At the DD-PBE0 on HSE06 geometries level, the point defect Rh_{In} in c-In₂O₃ (charge +2, spin 1, on the In site with 6 O at a mean 2.18 Å, about Ci symmetry, nucleus: In with 6 O at 2.10 to 2.45 Å, 3.39 Å from the atom with the most spin, mean of 2 alike) (remark: the isotropic part lacks core polarization) shows a ¹¹⁵In isotropic hyperfine constant of -0.75 MHz and an axial hyperfine parameter b for indium-115 (with A∥ = a + 2b) of 3.31 MHz.